Crystal & Case & Theory & Remark & Result \\
\hline
an extra Ta atom in amorphous Ni55W45 & relaxed from the largest voids, mean over sites & PBEsol on r2SCAN geometries & the same calculation in r2SCAN missed its lab check; a learned potential made the glass; single hops understate the barrier to diffusion & barrier of the easiest single hop 2.54 eV \\
an extra Zr atom in amorphous Ru70Ta30 & relaxed from the largest voids, mean over sites & RPBE on r2SCAN geometries & the same calculation in r2SCAN missed its lab check; a learned potential made the glass; single hops understate the barrier to diffusion & barrier of the easiest single hop 1.90 eV \\
an extra K atom in amorphous NbN & relaxed from the largest voids, mean over sites & r2SCAN & this method missed its lab check; a learned potential made the glass; some hops end in hardly any well; the glass settled further at some sites; single hops understate the barrier to diffusion & barrier of the easiest single hop 3.65 eV; solution energy at the easiest hop's saddle (against bulk K) 5.82 eV \\
single interstitial Pd atom in a-W$_4$N & largest interstitial voids as initial sites, relaxed, arithmetic mean over sites & PBEsol on r2SCAN geometries & the same calculation in r2SCAN missed its lab check; a learned potential made the glass; some hops end in hardly any well; single hops understate the barrier to diffusion & barrier of the easiest single hop 1.99 eV \\
single interstitial Y atom in a-Ti$_{42}$Si$_8$N$_{50}$ & largest interstitial voids as initial sites, relaxed, arithmetic mean over sites & r2SCAN & this method missed its lab check; a learned potential made the glass; a lower path may be missing; the glass settled further at some sites; single hops understate the barrier to diffusion & barrier of the easiest single hop 2.20 eV; solution energy at the easiest hop's saddle (against bulk Y) 0.60 eV \\
single interstitial V atom in a-W$_4$N & largest interstitial voids as initial sites, relaxed, arithmetic mean over sites & RPBE on r2SCAN geometries & the same calculation in r2SCAN missed its lab check; a learned potential made the glass; some hops end in hardly any well; single hops understate the barrier to diffusion & barrier of the easiest single hop 1.50 eV; solution energy at the easiest hop's saddle (against bulk V) 1.61 eV \\